Simulation summary

r2SCAN gives Mg5N8Nb3 in R-3m, No. 166 a hyperbolic window width of 0.06 eV and an interband ε_2 averaged over 800–2500 nm of 1.2.
r2SCAN predicts that CaIr2Zn3 in Cmcm, No. 63 has a hyperbolic window width of 0.00 eV and an interband ε_2 averaged over 800–2500 nm of 28.
r2SCAN predicts that MgZn3 in P63/mmc has a hyperbolic window width of 0.00 eV and an interband ε_2 averaged over 800–2500 nm of 78.
r2SCAN gives NbTa4W4 in I4/mmm, No. 139 a hyperbolic window width of 0.00 eV and an interband ε_2 averaged over 800–2500 nm of 29.
r2SCAN predicts that CeAu4Si2 in Cmmm has a hyperbolic window width of 0.00 eV and an interband ε_2 averaged over 800–2500 nm of 35.
r2SCAN gives In2La2PdPt3 in P3m1, No. 156 a hyperbolic window width of 0.00 eV and an interband ε_2 averaged over 800–2500 nm of 36.
r2SCAN gives Al3LaRh in I4mm, No. 107 a hyperbolic window width of 0.00 eV and an interband ε_2 averaged over 800–2500 nm of 43.
r2SCAN gives Ga2La3 in P4/mbm, No. 127 a hyperbolic window width of 0.00 eV and an interband ε_2 averaged over 800–2500 nm of 44.
r2SCAN gives GaNiV4 in Cmmm, No. 65 a hyperbolic window width of 0.00 eV and an interband ε_2 averaged over 800–2500 nm of 48.
r2SCAN predicts that Ca2Ga5Zn3 in Ibam, No. 72 has a hyperbolic window width of 0.00 eV and an interband ε_2 averaged over 800–2500 nm of 20.
r2SCAN predicts that Sr2Pd4GeAs3 in P-4m2 has a hyperbolic window width of 0.00 eV and an interband ε_2 averaged over 800–2500 nm of 32.
r2SCAN predicts that Ga3Rh4Sc2 in C2/m, No. 12 has a hyperbolic window width of 0.00 eV and an interband ε_2 averaged over 800–2500 nm of 32.
r2SCAN predicts that Cl6NSc4 in Pbam, No. 55 has a hyperbolic window width of 1.14 eV and an interband ε_2 averaged over 800–2500 nm of 3.1.
r2SCAN gives YMg6Cu6 in Immm a hyperbolic window width of 0.00 eV and an interband ε_2 averaged over 800–2500 nm of 53.
r2SCAN gives Au5PdZn6 in Immm, No. 71 a hyperbolic window width of 0.00 eV and an interband ε_2 averaged over 800–2500 nm of 15.
r2SCAN predicts that Au2ZnSn in P21/m has a hyperbolic window width of 0.00 eV and an interband ε_2 averaged over 800–2500 nm of 60.
r2SCAN gives ScZn4 in I4/mmm, No. 139 a hyperbolic window width of 0.00 eV and an interband ε_2 averaged over 800–2500 nm of 26.
r2SCAN predicts that GeN2SnY4 in P-6m2, No. 187 has a hyperbolic window width of 0.00 eV and an interband ε_2 averaged over 800–2500 nm of 26.
r2SCAN gives SrLaIn6 in Pmm2 a hyperbolic window width of 0.00 eV and an interband ε_2 averaged over 800–2500 nm of 47.
r2SCAN gives Cu11LaNi in C2/m, No. 12 a hyperbolic window width of 0.00 eV and an interband ε_2 averaged over 800–2500 nm of 53.
r2SCAN gives PdV2W in Cmmm, No. 65 a hyperbolic window width of 0.00 eV and an interband ε_2 averaged over 800–2500 nm of 53.
r2SCAN predicts that Cu3Ni in P4/mmm, No. 123 has a hyperbolic window width of 0.00 eV and an interband ε_2 averaged over 800–2500 nm of 32.
r2SCAN gives InPt2Sc in Cmcm, No. 63 a hyperbolic window width of 0.00 eV and an interband ε_2 averaged over 800–2500 nm of 41.
r2SCAN gives NbRh5Zr6 in Immm, No. 71 a hyperbolic window width of 0.00 eV and an interband ε_2 averaged over 800–2500 nm of 51.
r2SCAN predicts that ordered MgIn0.8Ga0.2 in P4/mmm, No. 123 has a hyperbolic window width of 0.07 eV and an interband ε_2 averaged over 800–2500 nm of 19.
r2SCAN predicts that HfPd4Al5 in P4/mmm has a hyperbolic window width of 0.00 eV and an interband ε_2 averaged over 800–2500 nm of 36.
r2SCAN gives GaRhV in P63/mmc, No. 194 a hyperbolic window width of 0.02 eV and an interband ε_2 averaged over 800–2500 nm of 47.
r2SCAN predicts that La2Th in I4/mmm has a hyperbolic window width of 0.00 eV and an interband ε_2 averaged over 800–2500 nm of 67.
r2SCAN predicts that Au6NiZn12 in R-3m, No. 166 has a hyperbolic window width of 0.00 eV and an interband ε_2 averaged over 800–2500 nm of 55.
r2SCAN+rVV10 gives GaSr4Zn in P4/mmm, No. 123 a hyperbolic window width of 0.00 eV and an interband ε_2 averaged over 800–2500 nm of 32.
r2SCAN predicts that Au3Bi4Pd in Pmm2, No. 25 has a hyperbolic window width of 0.00 eV and an interband ε_2 averaged over 800–2500 nm of 43.
r2SCAN gives CaMg15 in P-6m2, No. 187 a hyperbolic window width of 0.00 eV and an interband ε_2 averaged over 800–2500 nm of 71.